First-principles data

Calculations on an Ag antisite on the Au site in monoclinic AgAuO2 (space group P21/c) (in equilibrium with the competing phases the host would decompose into) with r2SCAN with HSE06 band edges (remark: further charges may be stable) yield a formation energy in the 0 charge state with the Fermi level at the valence band maximum of 0.17 eV, a formation energy in the -1 charge state with the Fermi level at the valence band maximum of 1.61 eV and a formation energy in the -2 charge state with the Fermi level at the valence band maximum of 4.09 eV.